{"formula": "CuCd2Ti6", "sg": "Fmmm", "case": "+2.25% [010] uniaxial strain, lateral dimensions fixed", "xc": "r²SCAN", "remark": "without LO-TO splitting", "ω_max(Γ) [cm⁻¹]": 277}
{"formula": "HgCu2SiSe4", "sg": "I-42m", "case": "(001)-plane biaxial strain: -4.5%, cell clamped out of plane", "xc": "HISS+SOC", "calculated Eg [eV]": 1.9}
{"formula": "Ga2Hg2Se3Te", "sg": "R3m", "case": "at the lattice parameters of In2Ga2Se3Te", "xc": "HSE06+D3(BJ)", "remark": "doubtful", "calculated Eg [eV]": 0.2}
{"formula": "SrGeF6", "sg": "Fm-3m", "case": "(111)-plane biaxial strain: +2.4%, cell clamped out of plane", "xc": "r²SCAN", "static εr": 5}
{"formula": "ZrHf3N4", "sg": "Pmmm", "xc": "GGA-PBEsol", "formation energy from the elements [eV atom⁻¹]": -1.9}
{"formula": "AlIn3N3As", "sg": "Cm", "xc": "AM05", "D(E) averaged from about 0.2 eV below to about 0.2 eV above EF [states/eV per atom]": 0.111}
{"formula": "AlInSe2Te", "sg": "Cm", "xc": "HSE06+D3(BJ)", "D(E) averaged from about 0.2 eV below to about 0.2 eV above EF [states/eV per atom]": 0.039}
{"formula": "Ga6N2P2BiSb", "sg": "P1", "xc": "HSE", "volume [Å^3/atom]": 19}